* the reaction MoO(OH)Cl2* → MoO2Cl2* + H* on Mo(111): rev-vdW-DF2 (remark: this method missed its lab check) forward activation barrier from the adsorbed reactant 0.88 eV
* the reaction RuCl(CO)3* → Ru(CO)3* + Cl* on Ru(0001): optB88-vdW//rev-vdW-DF2 (remark: the same calculation in rev-vdW-DF2 missed its lab check) forward activation barrier from the adsorbed reactant 0.02 eV